Calculated properties

crystal & case & functional & remark & result \\
\hline
2×1-reconstructed (100) face of silicon with one hydrogen atom chemisorbed on every dimer atom & cell's unreacted Si-H bonds (6, held in place) around the step Si-H* + HfBr4 → Si-HfBr3* + HBr, cell area 1.2 nm² & PBEsol Born charges & not checked against measurements; rough, from few k-points & ΣI_IR of their stretches (before the step, E ∥ surface normal) 81 km/mol \\
hydroxylated α-Al2O3(0001) surface with 15.3 bridging OH groups per nm² & cell's unreacted O-H bonds (15, held in place) around the step O-H* + HfCl4 → O-HfCl3* + HCl, cell area 1.4 nm² & PBEsol Born charges & not checked against measurements; the product may have lower forms; rough, from few k-points & integrated molar absorption coefficient summed over their IR stretching bands (after the step, field normal to the surface) 100 km/mol \\
a-SiO2 with 4.1 surface OH sites per nm² & cell's unreacted O-H bonds (1, held in place) around the step O-H* + O-HfCl3* → (O)2HfCl2* + HCl (earlier: HfCl4 binds at O-H and loses Cl as HCl), cell area 1.5 nm² & PBEsol Born charges & not checked against measurements; one small patch, and a learned potential made the glass; the product may have lower forms; rough, from few k-points & integrated molar absorption coefficient summed over their IR stretching bands (after the step, field normal to the surface) 0.0 km/mol \\
otherwise H-passivated (110) surface of Ge & cell's unreacted Ge-H bonds (9, held in place) around the step SiH3CH3(g) → SiH2CH3* + H* (at two bonded surface atoms (bare Ge and bare Ge)), cell area 1.4 nm² & PBEsol Born charges & not checked against measurements; rough, from few k-points & ΣI_IR of their stretches (before the step, E ∥ surface normal) 135 km/mol \\
otherwise H-covered 3C-SiC(001)-2×1 & cell's unreacted Si-H bonds (13, held in place) around the step C2H2(g) → C2H2* (at the two atoms of one dimer (bare Si and bare Si)), cell area 1.5 nm² & PBEsol Born charges & not checked against measurements; the product may have lower forms; rough, from few k-points & integrated molar absorption coefficient summed over their IR stretching bands (after the step, field normal to the surface) 127 km/mol \\